Computed values

As3S2Te2 (C2/m) by DFT-PBEsol => N(E) within ~0.2 eV of EF 0.379 states/eV per atom
Hg4PbSe2Te3 (C2/m) by v2-sregTM => N(E) within ~0.2 eV of EF 0.332 states/eV per atom